Simulation summary

O interstitial in amorphous In-Ga-Zn-O (In:Ga:Zn = 1:3:6) (averaged over sites) was studied in hybrid DFT (HSE06) (remark: a learned potential made the glass; not checked against measurements, and a related check on crystals missed; the RPA puts such levels lower in energy), where its (0/−2) thermodynamic transition level below the conduction band edge equals 1.18 eV.
the gas-phase oxidative addition IrCl3 + NH3 → IrH(NH2)Cl3 was studied in ωB97M-V//ωB97X-D3(BJ), where its tunneling factor κ from the Eckart model at 100 °C for the triplet pathway's highest transition state equals 0.67, its tunneling factor κ from the Eckart model at 200 °C for the triplet pathway's highest transition state equals 0.70, its tunneling factor κ from the Eckart model at 300 °C for the triplet pathway's highest transition state equals 0.72 and its tunneling factor κ from the Eckart model at 400 °C for the triplet pathway's highest transition state equals 0.75.
SnO2 (P42/mnm) heavily doped with Ce to 1.7×10²¹ cm⁻³ (6.25% substitution of Sn) (neutral dopants arranged periodically, fixed undoped r2SCAN cell, without spin-orbit interaction) was studied in LAK on r2SCAN geometries (remark: not checked against measurements), where its doped-to-undoped conduction band velocity ratio at the filling level for one electron per dopant, corrected for supercell band folding equals 0.96, its Bloch spectral weight of the unfolded CB where EF would lie if each dopant donated one electron equals 78 %, its Ce character of the conduction band at the Fermi level corresponding to one electron per dopant equals 5.7 % and its replaced-atom character of the undoped conduction band at the energy corresponding to a filling of one electron per dopant equals 3.4 %.
an isolated pair of neutral Fe and Rb atoms (lowest electronic state found, relative to the separate atoms) was studied in scalar-relativistic CCSD(T) (remark: not checked against measurements), where its interaction energy at a separation of 0.35 Å equals 4370.7 eV, its interaction energy at a separation of 0.4 Å equals 2998.3 eV, its interaction energy at a separation of 0.45 Å equals 2142.0 eV, its interaction energy at a separation of 0.5 Å equals 1574.5 eV, its interaction energy at a separation of 0.6 Å equals 885.4 eV and its interaction energy at a separation of 0.7 Å equals 520.9 eV.
Within optB88-vdW//rev-vdW-DF2, the elementary step Ta(CH3)2Cl* → Ta(CH3)2* + Cl* on the N-terminated (10-11) surface of ε-phase TaN (remark: the same calculation in rev-vdW-DF2 missed its lab check) is found to have an activation energy (Ea) relative to the adsorbed reactant state of 0.22 eV.
Within r2SCAN + spin-orbit coupling, Fe2P-type GePt2 (r2SCAN-optimized geometry) is found to have a resistivity–mean free path product for transport along a, constant-λ approximation of 28.4 ×10⁻¹⁶ Ω m², a (ρ₀λ)_c, constant mean free path of 15.2 ×10⁻¹⁶ Ω m² and a product of bulk resistivity and electron mean free path ρ0λ (constant λ, conductivity averaged over directions) of 22.0 ×10⁻¹⁶ Ω m².
H2S adsorbed on GaAs(100)-(2×2), ending in As-S pairs (molecularly adsorbed at 0.78 per nm²) was studied in r2SCAN+rVV10, where its min. nonbonded d(S···As), S in adsorbate, As in surface equals 3.54 Å and its largest S-H bond length change, adsorbed minus free molecule equals 0.005 Å.
Si–Si bond breaking by HF attack on Si(SiH3)F2-SiH3 in water (cluster model for Si) (1 further explicit water, etchant at 1 mol/L, direct path with no adduct) was studied in PBE0-D3(BJ)/SMD//B3LYP-D4 (remark: this method missed its lab check), where its Gibbs free energy of activation ΔG‡ at 25 °C for the greatest climb from the reactants or any previously reached minimum equals 117.9 kJ mol⁻¹ and its log10(k_Eyring/s⁻¹) per bond at 25 °C with 1 mol/L etchant equals -7.9.
MoCl5 on Mo(110) precovered with 0.5 ML O in threefold hollow sites, (2×1) cell (molecularly adsorbed at 0.89 per nm²) was studied in r2SCAN+rVV10 (remark: partly dissociated, with a bond stretched by over 18%; at best metastable, as a reacted form is lower in r2SCAN+rVV10), where its deformation energy of the surface equals 0.16 eV, its E(adsorbate in adsorbed geometry) − E(relaxed free adsorbate) equals 0.70 eV, its interaction energy between the distorted adsorbate and distorted surface equals -3.37 eV, its E_ads,nl (nonlocal dispersion part of the adsorption energy) equals -0.62 eV, its adsorption ΔZPE equals 0.01 eV and its highest harmonic vibrational frequency of the adsorbate equals 432 cm-1.
Within DFT (r2SCAN), an O atom (bonded to 2 In and 1 Ga at 1.83 to 2.30 Å) in amorphous InGaO_x (In/Ga = 2/1) (melt-quench model no. 1, without defects) (remark: such values missed their lab check; a learned potential made the glass) is found to have a C_Q (e²qQ/h) of ¹⁷O of 5.23 MHz and a quadrupolar asymmetry parameter ηQ of 0.16.
HO2⁻-mediated Si–H bond oxidation of the SiGe model cluster SiH2(GeH3)–H in aqueous solution (microsolvated by 3 additional H2O, c(etchant) = 1 mol/L, oxidation in multiple steps) was studied in DLPNO-CCSD(T)/CBS//B3LYP-D4 plus ωB97M-V/SMD solvation (remark: this method missed its lab check; the change with temperature is unreliable), where its log10(k_Eyring/s⁻¹) per bond at 80 °C with 1 mol/L etchant equals 1.3.
Within HISS + transition-state theory with a kT/h prefactor, the AsGaIn≡As• defect near the interface of Al2O3 on As-ended In0.5Ga0.5As(001) (1.4 Å into the In0.5Ga0.5As from interface 2, the lower As-terminated (001) face of In0.5Ga0.5As against Al2O3, total charge 0, reaction: among the atoms of As• + HF, a step that breaks As-H and forms As-H) (remark: one path at one site in one model; a more direct path may be much lower; the dangling bond's spin starts on another atom; more than one step, with one saddle converged; the products have a lower arrangement; not checked against measurements) is found to have a log10 of the ZPE-corrected reverse rate constant in s⁻¹ at 125 °C of -16.9 and a log10 of the ZPE-corrected reverse rate constant in s⁻¹ at 400 °C of -4.5.
A vanadium interstitial defect in silicon (Si) (M_tot = 4 μ_B at q = +1, M_tot = 5 μ_B at q = 0) was studied in r2SCAN + one-dimensional multiphonon theory with HSE06 coupling (remark: the spin is unsure; this level is far from its measurements; other routes probably dominate; such values missed their lab check badly, and real capture can be far faster), where its direct nonradiative multiphonon electron capture cross section at T = 300 K, initial charge state +1 equals 1.3e-17 cm².
Al substituting for Sc at the Σ11 (113)[1-10] symmetric tilt grain boundary in L12 Al3Sc (0.9 solute atoms per nm²) was studied in LAK + Landauer transport (remark: the same calculation in r2SCAN missed its lab check on pure metals' clean boundaries; may not be converged), where its solute-induced increase in specific grain boundary resistance equals -0.19 fΩ m², its RA product equals 1.59 fΩ m², its mean probability of electron backscattering at the interface equals 47.5 % and its Landauer G/A equals 0.2996 ×10¹⁵ S/m².
an isolated pair of neutral B and Co atoms (lowest electronic state found, classical scattering by the repulsive part of the potential, Co striking B at rest, by laboratory energy) was studied in scalar-relativistic r2SCAN (remark: not checked against measurements), where its nuclear stopping cross-section εn at an incident energy of 645 eV equals 287 eV Å², its nuclear stopping cross-section εn at an incident energy of 1936 eV equals 498 eV Å², its nuclear stopping cross-section εn at an incident energy of 6452 eV equals 737 eV Å² and its nuclear stopping cross-section εn at an incident energy of 19355 eV equals 895 eV Å².
Within r2SCAN + T-matrix and Boltzmann transport, a Ni-for-Ge substitution in zinc-blende GeSi (BTE-RTA at 300 K, ordered configuration, neutral defect density 1 × 10^20 cm^-3) (remark: this method missed its lab check; rough, as its electronic state depends on the k-points; the real, disordered material conducts heat much less well) is found to have a phonon frequency at 50% cumulative lattice thermal conductivity of 3.0 THz and a phonon mean-free-path threshold below which 50% of heat conduction occurs of 49 nm.
The mean line of the regular O atoms 3 to 5.5 Å from the metal in the amorphous SiO2 in a stack of amorphous SiO2 film with Ru(0001) top and bottom electrodes and 1.1 × 10¹⁴ cm⁻² of extra oxygen was studied in r2SCAN ΔSCF (remark: one small model of the interface; the oxide's binding energies are probably too high), where its O 1s BE (vs. EF, calibrated to one measured line) equals 532.27 eV.
Within transition-state theory on optB88-vdW//r2SCAN+rVV10, the reaction Hf(MeCp)2Me(OMe) → C14H19HfO* + H* (by C-H scission; Hf(MeCp)2Me(OMe) = methoxo(methyl)bis(methylcyclopentadienyl)hafnium) at a full inhibitor layer of acetic acid (bound by AcOH → C2H3O2* + ½ H2; 7.6 per nm²), less one molecule per cell, on Ru (0001), bare (cell footprint 1.57 nm², gas pressure set to 10 Pa) (remark: not checked against measurements; with estimated vibrations) is found to have an Arrhenius activation energy of the reaction from the adsorbed state at 250 °C of 1.82 eV, a log10(k/s⁻¹) from the adsorbed state at 250 °C of -7.0 and a log10 γ (γ = reaction probability per collision) at 250 °C of -19.0.
the aqueous cleavage of the Si-N bond of Si(SiH3)(NH2)2-NHSiH3 (a cluster model of silicon-rich nitride) by water (pure water, 3 explicit water molecules added, via the associative pathway) was studied in ωB97M-V/SMD//B3LYP-D4 (remark: this method missed its lab check; in ωB97M-V/SMD it lies below a neighboring minimum, so is no barrier from that side), where its ΔG(TS3, H transfer) vs. separated reactants at 25 °C equals 27.7 kJ mol⁻¹.
regular network O atom close to the interface in model 2 of amorphous SiO2 on amorphous InGaZnO4 (2.9 Å into the amorphous SiO2 from interface 1, total charge +1, reaction: O-H → H on another O, sought towards the channel's middle) was studied in DFT (r2SCAN) (remark: one path at one site in one model; may include a change elsewhere in the stack; more than one step, with one saddle converged; only H's modes are counted, with one too many at the saddle; not checked against measurements), where its ΔZPE of the forward barrier for H equals 0.010 eV, its ΔZPE of the forward barrier for D equals 0.007 eV, its ΔE_ZPE,rev (H) equals -0.002 eV, its ΔZPE of the reverse barrier with deuterium equals -0.002 eV, its zero-point energy contribution to ΔE of reaction, with hydrogen equals 0.013 eV and its zero-point energy correction to the reaction energy, with deuterium equals 0.009 eV.
A Cu-for-Hf substitution in m-hafnium oxide (charge state +1, total spin 1, approximate point group C1) was studied in DD-PBE0 on HSE06 geometries (remark: a lower, rearranged state exists; the ground state is unsure), where its integrated spin density summed over all Cu sites equals 0.01 electrons, its integrated spin density summed over all Hf sites equals -0.05 electrons and its integrated spin density summed over all O sites equals 2.04 electrons.
the first intermediate of Si-N bond cleavage by H3PO4 in the silicon nitride cluster model Si(NH2)F2-NHSiH3 in water (3 further explicit waters, etchant at 1 mol/L, associative path; at this point: adduct) was studied in B3LYP-D4/C-PCM, where its Si-N bond distance (bond to the leaving group) equals 1.708 Å, its Si–O distance to the incoming group equals 1.681 Å and its angle between the newly formed bond and the leaving-group bond equals 124 degrees.
gaseous ReOF2 (name: difluorooxorhenium) was studied in B2GP-PLYP-D3(BJ)//ωB97X-D3(BJ) (remark: not checked against measurements; spin-contaminated), where its VIE equals 9.83 eV.
the reaction Ru(chd)(CO)3* → Ru(chd)(CO)2* + CO* on Al-terminated RuAl(100) (chd: 1,3-cyclohexadiene) was studied in optB88-vdW//rev-vdW-DF2 (remark: this method puts whole depositions too far uphill; an adsorbed state has a lower form, perhaps behind a barrier), where its ΔE_rxn (species adsorbed separately) equals -1.25 eV.
Within optB88-vdW//r2SCAN+rVV10, an inhibitor layer of 3-hexyne (bound by hexyne + H* → C6H11*) on amorphous MoO3 surface bearing 4.1 OH groups per square nanometer, a model of the native oxide on Mo metal (A = 1.46 nm² per cell) (remark: r2SCAN+rVV10 missed its lab check on layers' densities and losses; one patch of a glass that a learned potential made) is found to have a coverage at saturation, defined by site exhaustion or by further molecules gaining over 0.6 eV less than the first of 2.7 molecules per nm².
the third transition state in the aqueous cleavage of the Si-O bond of Si(OSiH3)3-OH (a cluster model of SiO2) by F⁻ with NH4⁺ (3 further explicit waters, etchant at 1 mol/L, its parts already together, associative path; at this point: Si-O breaks) was studied in ωB97M-V/SMD//B3LYP-D4, where its Wiberg bond index (WBI) for the Si-O bond to the departing group equals 0.21, its intrinsic atomic orbital partial charge on the central silicon atom equals 1.95 e and its net atomic charge of the leaving O from IAO population analysis equals -0.73 e.
Within r2SCAN+rVV10, Sb 4-mer on monolayer hexagonal BN (most stable structure located, not reacted with the substrate) (remark: this method missed its lab check) is found to have an Eb/n relative to isolated adatoms (positive = attractive) of 2.22 eV, an adatom detachment energy (one atom, final state an isolated adatom) of 3.71 eV, a per-atom atomization energy of the supported cluster, to free atoms and the bare surface of 2.39 eV and a reaction energy for dissociation into adsorbed fragments of 2 and 2 atoms of 3.25 eV.
Within DFT (r2SCAN), an In atom (neighbours O at 2.12, 2.17, 2.18, 2.22, 2.29 and 2.56 Å; nearest metal Zn at 3.09 Å; 3.07 Å from the defect) at interstitial H (charge 0; as H on metal; nearest metals In at 2.4 Å, Zn at 2.7 Å, Zn at 2.8 Å, Zn at 3.0 Å and In at 3.1 Å) in amorphous mixed oxide of indium, gallium and zinc in the atomic proportions 3:1:2 (remark: a learned potential made the glass; the structure isn't a minimum in HSE06; this method's Ga and In couplings were 30 to 70% too small in two measured radicals; the isotropic part lacks core polarization; this form is never the stable one in HSE06) is found to have a ¹¹⁵In hyperfine tensor average (Axx + Ayy + Azz)/3 of -28.0 MHz, a principal value of A(¹¹⁵In) with the smallest magnitude of -27.2 MHz, a ¹¹⁵In hyperfine coupling tensor principal component (intermediate in magnitude) of -28.0 MHz and a principal ¹¹⁵In hyperfine coupling constant of greatest magnitude of -28.7 MHz.
an O vacancy in amorphous In-Ga-Zn oxide (In:Ga:Zn = 4:1:1) (174-atom sample no. 4, Fermi level at the conduction band minimum, against ½O2) was studied in DD-PBE0 (remark: a learned potential made the glass; not checked against measurements; corrected for the glass's own relaxation), where its min. E_f over sites (charge state +2) equals 1.63 eV.
YGaI (P-3m1) (r2SCAN structure) was studied in hybrid DFT (HSE06) (remark: without dispersion, so weakly bound layers or chains may lie too far apart; its Fermi surface is small, so slight doping could change this greatly), where its G/A (ballistic) across (0001) equals 0.0208 ×10¹⁵ S/m², its G/A (ballistic) across (10-10) equals 0.0533 ×10¹⁵ S/m², its G/A (ballistic) across (11-20) equals 0.0530 ×10¹⁵ S/m² and its G/A (ballistic) across (10-11) equals 0.0523 ×10¹⁵ S/m².
Sb-substituted 4H-SiC (P63mc, 2.08% of C atoms replaced, dopant density 1.0×10²¹ cm⁻³) (periodic supercell, dopant charge state q = 0, h site next to 4 Si, undoped r2SCAN cell parameters, site point group 3m, SOC not included) was studied in HSE06 on r2SCAN geometries (remark: not checked against measurements; another form is close in energy, and other methods may prefer it), where its ΔEC on doping, lowest sublevel of the split edge equals -0.570 eV, its CB-edge spectral weight in the lowest split level equals 21 %, its E(2nd-lowest split CBM level, doped) − E_CBM(undoped) equals -0.105 eV, its spectral weight of the first excited sublevel of the split conduction band minimum (CBM) equals 10 %, its shift of the third-lowest component of the split CBM relative to the undoped CBM equals 0.007 eV and its spectral weight of the third-lowest level into which the conduction band edge splits equals 66 %.
Cu on Hf's site in HfZrO4 (Pc) (net spin 3 μB at charge +2 and 4 μB at charge +1, in a metastable form at charge +2) was studied in HISS (remark: the same atoms are lower as another defect; may be a broken-symmetry spin state; one charge is never the lowest (negative U); the spin is unsure; the host also self-traps holes; such values missed their lab check), where its vertical optical transition energy for hole ionization at q = +2 equals 2.29 eV.